Computed values

## Ba2AgB2O6 in C2/m, monoclinic
DFT (PBEsol) results
density of states within about 0.4 eV of the Fermi level: 0.116 states/eV per atom

## CsUAuTe3 in Cmcm, orthorhombic, (110) surface plane, 8.4 Å thin film
DFT-LDA results
remark: doubtful: it includes the strain energy of another functional's geometry
surface energy: 0.47 J/m2

## ordered Mg0.4Cd0.4Zn0.2Te in Cm, monoclinic, neutral Cd vacancy (site 2 of 2), 40-atom simulation cell, with respect to the elemental phases
DFT (PBEsol) results
defect formation energy: 2.54 eV

## ordered Ga0.75Al0.25Se0.5S0.5 in Cm, monoclinic
r2SCAN+D3(BJ) results
hole mass (harmonic mean over directions): 0.426 m_e